Calculated properties

Calculations on wurtsalt ZnZrN2 (P3m1) with G0W0 with spin-orbit coupling yield a calculated E_gap of 3.13 eV.

Calculations on Bi2In2Se5 (P3m1) with evGW0 yield a calculated E_gap of 1.03 eV.

With r2SCAN, we obtain for Ce5Si3 (P63/mcm) a calculated E_gap of 0.00 eV. Experiment gives Ce5Si3 (Cr5B3 type, I4/mcm) a band gap of 0 eV (a metal, no gap).

Calculations on Bi3Cd2PSn2 (C2) with HSE06 yield a calculated E_gap of 0.00 eV.

Calculations on Ge4STe3 (Pmn21) with HSE06 yield a calculated E_gap of 0.74 eV.

With r2SCAN, we obtain for Ag4BaGe2 (R-3m) a calculated E_gap of 0.00 eV.

With HSE06, we obtain for CaCu2O2 (I41/amd) a calculated E_gap of 2.68 eV.

Calculations on MnS14Sn2Tm6 (P3) with HSE06 (remark: 4f levels left out) yield a calculated E_gap of 2.30 eV.

Calculations on příbramite (CuSbSe2) with HSE06 yield a calculated E_gap of 1.21 eV. In the lab, it shows an optical gap of 1.05 eV (orthorhombic, single crystal, solvothermally grown).

Calculations on RbSbB2O6 (Pmn21) with HSE06 yield a calculated E_gap of 4.83 eV.

With r2SCANh, we obtain for thortveitite-type As2Mg2O7 a calculated E_gap of 5.39 eV.

With r2SCAN, we obtain for Cd15Na2Sr2 (R-3m) a calculated E_gap of 0.00 eV.